First-principles data

tin triphosphide [R3̄m, no. 166], +4.5% strain applied along the [0001] axis by GGA-PBEsol -> lowest zone-center optical phonon frequency (negative if imaginary) 71.83 1/cm